AsO$_{5}$V [P2$_{1}$/c, No. 14]
functional: r2SCAN
magnetic moment: 0.00 μ_B/atom

GaAlAsP [Pmm2], at 3 GPa
functional: PBEsol
cell length a: 3.886 Å
lattice parameter b: 3.889 Å
lattice parameter c: 5.493 Å
ρ: 4.052 g cm⁻³
mean nearest-neighbour (NN) spacing: 2.366 Å
shortest bond length from P to its first coordination sphere: 2.351 Å

K2NiF4-type O$_{4}$SnSr$_{2}$ [I4/mmm, No. 139]
functional: PET-OMAD-S (machine-learned potential)
mean atomic volume: 14.7 Å³/atom

Bi2Sb2Se3Te3 [Cm]
functional: LDA
remark: doubtful: it includes the strain energy of another functional's geometry
E$_{f}$: -0.20 eV/atom

baddeleyite-type HfO$_{2}$, +1.5% (001) biaxial strain
functional: PBEsol
mean in-plane normal stress in the tension-positive convention: 6.233 GPa

BP [P-6m2]
functional: rev-vdW-DF2
ρ: 2.171 g cm⁻³
mean nearest-neighbour (NN) spacing: 1.853 Å
cell length a: 3.210 Å
lattice parameter c: 7.165 Å
avg. NN distance at the P site (3 neighbors): 1.853 Å
observed: BP (sphalerite, F-43m): density = 2.97 g/cm³ (theoretical (X-ray) density)

AlGa$_{3}$O$_{6}$ [Cm, No. 8], uniaxial strain ε = +1.6% along [010]
functional: PBEsol+D3
electron effective mass: 0.25 m_e

CdSSe$_{4}$ [Pmn2$_{1}$, No. 31]
functional: r2SCAN+rVV10
mean atomic volume: 32.0 Å³/atom